Calculated properties

With RPBE on rescaled r2SCAN geometries, we obtain for a single O atom inserted into amorphous TaB2 (mean over configurations, site fraction ½ on the most stable site, ideal triplet O2 gas reservoir) (remark: not checked against measurements; a most stable site has a host atom moved to another place, and a lower one may have been missed; a learned potential made the glass) a gas pressure at 25 °C as log₁₀(p/bar) of -52.8, a gas pressure at 100 °C as log₁₀(p/bar) of -40.2 and a gas pressure at 400 °C as log₁₀(p/bar) of -17.9.
Calculations on an extra F atom in amorphous Ti35Si22N43 (mean over cells, most stable site half filled in equilibrium with ideal F2 gas) with RPBE on rescaled r2SCAN geometries (remark: not checked against measurements; the glass itself settled at a site, which makes this unsure; a site's energy may be too low, if the glass itself settled; a most stable site has a host atom moved to another place, and a lower one may have been missed; a learned potential made the glass) yield a gas pressure at 25 °C as log₁₀(p/bar) of -118.7 and a gas pressure at 100 °C as log₁₀(p/bar) of -93.1.